Computed values

Compound, Symmetry, Case, Theory, Remark, Result
bare Mo(110), -, "surface Mo atom (bonded to 10 Mo, and to 2 O of the adsorbate; 0.1 Å above the adsorbate-free surface's top heavy atom) beside reacted SO2 (split into 2 × O (on Mo) and S (on Mo)), coverage 0.89 per nm²", PBEsol ΔSCF on r²SCAN+rVV10 geometries, other products may be lower, "core-level Mo 3d5/2 binding energy (from the Fermi level, calibrated to one measured line) 228.12 eV; core-level Mo 3d5/2 binding-energy shift (relative to the substrate's own line) 0.22 eV"
wurtzite AlN, -, "zinc incorporated on the aluminum sublattice neighboring zinc incorporated on the aluminum sublattice, charge 0, spin 1, about Cs symmetry, nucleus: N with 3 Al at 1.90 Å and 1 Zn at 2.30 Å, 3.16 Å from the atom with the most spin", DFT-HSE06, sensitive to the k-mesh, net p spin on the atom (in its PAW sphere) 0.432 electrons
one Cs atom on free-standing graphene with a divacancy whose 4 rim atoms are replaced by N and O in turn, -, -, rev-vdW-DF2 on r²SCAN+rVV10 geometries, the same calculation in r2SCAN+rVV10 missed its lab check, "binding energy (at its deepest site, against the free atom, positive if bound) 2.48 eV; energy relative to the free atom (at the transition state for passing through) 3.61 eV; energy relative to an adatom on the pristine sheet (at its deepest site) -0.95 eV; energy relative to an adatom on the pristine sheet (at the transition state for passing through) 5.15 eV"
"HfO2(-111) (monoclinic, clean surface)", -, "one impact of a neutral 25 eV He atom, incidence ⊥ surface, O 0.80 Å off the incident axis at depth 1.2 Å, Hf 1.59 Å off it at depth 1.2 Å, slab T = 0 K, depth from the top host atom (+ below, − above)", r²SCAN molecular dynamics, "the total energy wasn't well conserved; one trajectory, not a mean", gain in potential energy (at 0.4 fs) 0.00 eV; gain in potential energy (at 2.2 fs) 0.03 eV; gain in potential energy (at 4.1 fs) 0.34 eV; gain in potential energy (at 6 fs) 2.39 eV; gain in potential energy (at 8.1 fs) 9.32 eV; gain in potential energy (at 10.7 fs) 8.31 eV
(-111) face of β-ZrF4, -, "reaction Zr* + 4 F* + 3 HCOOH(g) → Zr vacancy + ZrF(HCOO)3(g) + 3 HF(g) at a top Zr atom (originally bonded to 6 F), 1.80 nm² surface cell", RPBE//r²SCAN+rVV10, r2SCAN+rVV10 missed its lab check on which materials etch, overall reaction energy per atom removed 1.82 eV
Zn_Sc at the Σ5 (310)[001] STGB in L1₂ Al3Sc, -, one solute per 1.06 nm² of boundary area, DFT-r2SCAN, not checked against measurements, segregation energy from a substitutional site in bulk Al3Sc (negative if bound) (most stable site) -1.03 eV
gaseous SbH(NEtMe)2⁺, -, "doublet, cation of: bis(ethylmethylamido)hydridoantimony", ωB97X-D3(BJ), -, Hirshfeld charge on the Sb atom 0.52 e; Hirshfeld charge on the lone H on the central Sb -0.03 e; least positive Hirshfeld charge on one ethylmethylamido ligand 0.05 e; most positive Hirshfeld charge on one ethylmethylamido ligand 0.46 e; Hirshfeld spin population on the Sb atom 0.04; Hirshfeld spin population on the lone H on the central Sb 0.03
N diffusion along the Σ11 symmetric tilt grain boundary of fcc Ag with boundary plane (113) and tilt axis [1-10], -, -, RPBE, the same calculation in r2SCAN missed its lab check, segregation energy from its most stable site in bulk Ag (negative if bound) -0.26 eV
amorphous In-Ga-Zn-O (In:Ga:Zn = 2:1:3), -, O atom (of those within 4 Å) whose 1s level changes most at interstitial H (charge -1), LAK ΔSCF on r²SCAN geometries, "not checked against measurements; a learned potential made the glass; without the cell's charged background, about 0.2 eV higher per unit of positive charge; some sites aren't minima in HSE06; some sites include a lasting rearrangement of the glass; most sites probably have a lower form", "core-level O 1s binding-energy shift (relative to its element's mean in the defect-free film, mean over the 3 sites where it's bonded to 1 In, 1 Ga and 1 Zn) -0.51 eV; core-level O 1s binding-energy shift (relative to its element's mean in the defect-free film, mean over the 3 sites where it's bonded to 1 In, 1 Ga and 2 Zn) -0.14 eV; core-level O 1s binding-energy shift (relative to its element's mean in the defect-free film, mean over the 3 sites where it's bonded to 1 In and 3 Zn) 0.10 eV"
"initially bare Ge(100), with buckled dimers (p(2×2)), then modified (added HBr: 4.7 per nm²)", -, "recoil ejection of Br from the surface, kick along the outward normal to the Br atom, which has 1 Br-Ge bond to the surface and is outermost, 1.28 nm² cell at 0 K", r²SCAN molecular dynamics, not checked against measurements, outward kinetic energy left to the Br once it has escaped (estimated after a recoil of 3.991 eV) 0.12 eV; outward kinetic energy left to the Br once it has escaped (estimated after a recoil of 4.921 eV) 1.23 eV
CH3CH2CH3* on Ir(100), -, -, rev-vdW-DF2, -, zero-point energy change on adsorption -0.04 eV; net Bader charge on the adsorbate 0.06 e; work function change on adsorption (one adsorbate per 1.19 nm²) -0.48 eV; highest harmonic wavenumber of the adsorbate 3003 cm-1
alpha-Al2O3, -, "hafnium incorporated on the aluminum sublattice neighboring a native oxygen interstitial, charge 0, spin 1/2, about C1 symmetry, nucleus: Al with 7 O at 1.88 to 2.12 Å, 1.98 Å from the atom with the most spin", DFT-HSE06, this charge is never the stable one; the isotropic part lacks core polarization, isotropic ²⁷Al hyperfine coupling a -26.5 MHz; axial ²⁷Al hyperfine coupling b (A∥ = a + 2b) -0.82 MHz
"transition state 3 along the aqueous-phase Br2 oxidation pathway of the In-N bond in cluster In(OH)2(H2O)-NH2, representing InN", -, "3 further explicit waters, etchant at 1 mol/L, multistep oxidation; at this point: In-Br forms and In-O breaks", B3LYP-D4/C-PCM, -, In-N distance (bond to the leaving group) 2.400 Å; magnitude of the imaginary frequency 44 cm-1; In-Br distance (forming bond) 3.233 Å; angle between the forming bond and the bond to the leaving group 68 degrees
Mo2C, "Pbcn, No. 60", "vacancy-assisted iron migration, Mo-site substitution plus Mo vacancy, a < c < b cell convention, element-rich limits at the elemental phases or spontaneous vacancy onset, ignoring other compounds", optB86b-vdW on r²SCAN geometries, the same calculation in r2SCAN missed its lab check; diffusion in real samples may be far faster, activation energy of diffusion with equilibrium vacancies (Mo-rich) 5.01 eV; activation energy of diffusion with equilibrium vacancies (C-rich) 4.73 eV
Si0.5Ge0.5(100)-2×1 capped with one F per dimer atom, -, "etch step (*Ge)GeF3 → *GeF + GeF2(g) (GeF2 leaving; once the site has reacted with 2 F2), 1.22 nm² surface cell", RPBE//r²SCAN+rVV10, r2SCAN+rVV10 missed its lab check on barriers; one random arrangement of the alloy; other bonds change too, "activation barrier 0.80 eV; reverse barrier (from an intermediate) 0.66 eV; overall barrier (largest rise from any state to a later one, desorption included) 0.80 eV"
"MoBr4* + Si* → MoBr3* + SiBr* on Mo3Si(110) (Si termination, precovered with 17.7 Si per nm²)", -, surface cell area 1.35 nm², harmonic transition-state theory on optB88-vdW//rev-vdW-DF2, "the same calculation in rev-vdW-DF2 missed its lab check on clean surfaces' barriers; the surface itself rearranges; an adsorbed state may be short-lived; the barrier may be too high, as the path starts above the reactants' lowest state; the search may have missed a lower arrangement of the layer; a lower path, on which other bonds change too, may exist; the barrier may be too low, as DFT didn't follow the whole path; DFT didn't follow the whole path", "log10 of the backward rate constant in s⁻¹ (300 °C, per site at unit coverages) -7.7"
amorphous In-Ga-Zn-O (In:Ga:Zn = 3:2:1), -, "O atom (bonded to 2 In and 1 Ga; 3.29 Å from the defect) at an O vacancy holding one H (charge -1; as H on metal; the missing O was bonded to 3 In; nearest metals In at 1.9 Å, In at 2.0 Å, In at 2.4 Å, In at 3.0 Å and Ga at 3.5 Å)", DFT-r2SCAN, "such values missed their lab check; a learned potential made the glass; metals trap two of the electrons, and in HSE06 such forms are almost never as stable as charge +1", quadrupole coupling C_Q of ¹⁷O -4.43 MHz; field-gradient asymmetry η 0.84
(O2)_i in a-InZnO (In:Zn = 1:1), -, "at a site beside a void where it rests at charge 0 as a triplet O2 molecule, with O bonded to Zn at 2.30 Å, In at 2.46 Å, and O bonded to Zn at 2.47 Å, Fermi level at the conduction band minimum, against O2 gas", HSE06 (relaxed in HSE06), "a learned potential made the glass; not checked against measurements, and a related check on crystals missed; without dispersion; one site in one model; includes a lasting rearrangement of the glass", formation energy (charge -2) 0.45 eV
ordered AlSb0.125As0.875, "F-43m, No. 216", "manganese incorporated on the aluminum sublattice, ordered alloy, 16e site, 3 As + 1 Sb neighbours at a mean 2.49 Å", DFT-HSE06, this method missed its lab check on levels, zero phonon line (electron capture at charge 0) 1.05 eV; relaxation energy (electron capture at charge 0) 0.14 eV; mean phonon energy (electron capture at charge 0) 37 meV; lower bound on the Huang Rhys factor (electron capture at charge 0) 3.8; classical barrier to nonradiative capture (electron capture at charge 0) 1.49 eV; emission peak if radiative (electron capture at charge 0) 0.91 eV
anatase-phase TiO2 in which 1 Dy and 1 Ta replace Ti atoms in a cell of 16 formula units, -, "stress-free P1 structure, lowest-energy arrangement identified, parent anatase axes, a ≤ b", DFT-PBEsol, "not checked against measurements; the cell is polar, so this may be a frozen ferroelectric's response; includes local shifts around the defects", ionic polarization from formal charges 2.6 μC/cm²
"initially bare GaAs(110), after adsorbing 6.7 HCl per nm²", -, 1.35 nm² cell, r²SCAN+rVV10, "a rebuilt layer, which a real surface needn't reach; from a provisional projection", mean ICOHP of the intact back bonds to Ga before the modification (surface As bonded to 1 H of the added atoms) -4.91 eV; mean ICOHP of the intact back bonds to Ga after the modification (surface As bonded to 1 H of the added atoms) -5.09 eV
amorphous In-Zn oxide (In:Zn = 2:1), -, "O atom (bonded to 3 In and 1 Zn; 2.95 Å from the defect) at an O vacancy (charge 0; the missing O was bonded to 3 In and 1 Zn; nearest metals In at 1.6 Å, In at 2.1 Å, In at 2.4 Å, Zn at 2.7 Å and In at 3.7 Å)", DFT-r2SCAN, not checked against measurements; a learned potential made the glass; it may ionize in a larger cell; with the core hole its sign may differ, initial-state O 1s binding-energy shift (relative to its element's mean in the defect-free film) 0.39 eV; initial-state O 1s binding-energy shift (relative to the same atom without the defect) 0.24 eV
ZnSnO3 in non-crystalline form, -, "reaction Sn-O + NH3 → Sn-NH2 + H-O of one molecule with one Sn-O bond, at a representative 2.06 Å Sn–O bond, with the attacked Sn coordinated by 6 O, and the leaving O by 2 Zn and 2 Sn at 91°, 98° and 104° to that bond", r²SCAN+rVV10, "barely checked against measurements; a learned potential made the glass; other bonds change too; probably about 0.2 eV too low, to judge by coupled cluster on molecules; the search is unsure in glasses with a metal; the attacked bond doesn't fully break; includes a lasting rearrangement of the glass", transition-state energy (relative to the free gas and the empty glass) 2.05 eV
Au, "Fm-3m, No. 225", "vacancy-assisted rhodium migration, substitutional on the Au site, paired with V_Au", RPBE on r²SCAN geometries, not checked against measurements, migration barrier (in all three dimensions) 1.29 eV; top of the highest hop in which the guest moves (above the lowest guest-vacancy pair) 1.29 eV; solute-vacancy binding energy (positive if they attract) 0.00 eV